Simulation summary

When a (110)-oriented surface of body-centered cubic lithium (7.3 Å thick) is calculated with GGA-PBEsol, the mean distance to the nearest neighbour is 2.901 Å, the distance between the film's outermost nuclei is 4.675 Å and the shortest distance between two atoms is 2.901 Å.

We ran GGA-PBE on a (110)-oriented surface of B19 MoIr (space group #51) (10.6 Å thick) and found that its mean distance to the nearest neighbour is 2.637 Å, its distance between the film's outermost nuclei is 9.156 Å and its shortest distance between two atoms is 2.560 Å.

When a (010)-oriented surface of ordered Ta$_{0.5}$Nb$_{0.5}$P (space group #7) (9.4 Å thick) is calculated with GGA-PBEsol, the mean distance to the nearest neighbour is 2.461 Å, the distance between the film's outermost nuclei is 8.398 Å and the shortest distance between two atoms is 2.362 Å.

We ran rev-vdW-DF2 on a 2D sheet of 2H-tungsten ditelluride (space group #194) (3 ML) and found that its mean distance to the nearest neighbour is 2.742 Å, its height between the outermost atoms is 17.80 Å and its mean spacing of the layers is 7.075 Å.

We ran GGA-PBEsol on the (100) surface of KCdSb (space group P4/nmm) (9.6 Å film) and found that its mean distance to the nearest neighbour is 3.064 Å, its distance between the film's outermost nuclei is 7.371 Å and its shortest distance between two atoms is 2.788 Å.

When a (010)-oriented surface of ordered Ta$_{0.5}$Nb$_{0.5}$N (space group #25) (13.2 Å thick) is calculated with r²SCAN, the mean distance to the nearest neighbour is 2.176 Å, the distance between the film's outermost nuclei is 11.66 Å and the shortest distance between two atoms is 2.047 Å.

When the (11-20) surface of InAlPSb (space group P3m1) (6.4 Å film) is calculated with GGA-PBE, the mean distance to the nearest neighbour is 2.513 Å, the distance between the film's outermost nuclei is 5.204 Å and the shortest distance between two atoms is 2.353 Å.

When a (11-20)-oriented surface of iron monoantimonide (FeSb) (space group #194) (4.0 Å thick) is calculated with GGA-PBE, the mean distance to the nearest neighbour is 2.542 Å, the distance between the film's outermost nuclei is 2.853 Å and the shortest distance between two atoms is 2.502 Å.

When the (100) surface of MoSi2-type Ti2Pd (space group I4/mmm) (6.2 Å film) is calculated with GGA-PBEsol, the mean distance to the nearest neighbour is 2.627 Å, the distance between the film's outermost nuclei is 4.489 Å and the shortest distance between two atoms is 2.626 Å.

We ran GGA-PBEsol on a (10-10)-oriented surface of cesium graphite (CsC$_{8}$) (space group #191) (12.9 Å thick) and found that its mean distance to the nearest neighbour is 1.624 Å, its distance between the film's outermost nuclei is 13.62 Å and its shortest distance between two atoms is 1.427 Å.

When a (11-20)-oriented surface of CoCu (space group #187) (8.6 Å thick) is calculated with GGA-PBEsol, the mean distance to the nearest neighbour is 2.370 Å, the distance between the film's outermost nuclei is 7.384 Å and the shortest distance between two atoms is 2.284 Å.

When the (11-20) surface of NbWC (space group P3m1) (4.6 Å film) is calculated with GGA-PBEsol, the mean distance to the nearest neighbour is 2.071 Å, the distance between the film's outermost nuclei is 3.067 Å and the shortest distance between two atoms is 2.036 Å.

When a (110)-oriented surface of zinc-blende gallium antimonide (space group #216) (13.0 Å thick) is calculated with r²SCAN, the mean distance to the nearest neighbour is 2.645 Å, the distance between the film's outermost nuclei is 11.40 Å and the shortest distance between two atoms is 2.629 Å.

When a (010)-oriented surface of Fe$_{3}$Co$_{2}$ (space group #69) (3.9 Å thick) is calculated with GGA-PBEsol, the mean distance to the nearest neighbour is 2.351 Å, the distance between the film's outermost nuclei is 1.964 Å and the shortest distance between two atoms is 2.311 Å.

We ran GGA-PBEsol on a (110)-oriented surface of CoPdNi (space group #107) (7.3 Å thick) and found that its mean distance to the nearest neighbour is 2.401 Å, its distance between the film's outermost nuclei is 5.713 Å and its shortest distance between two atoms is 2.316 Å.

When a 2D sheet of Ge$_{2}$PBr (space group #31) (2 ML) is calculated with rev-vdW-DF2, the mean distance to the nearest neighbour is 2.499 Å, the height between the outermost atoms is 19.65 Å and the mean spacing of the layers is 11.05 Å.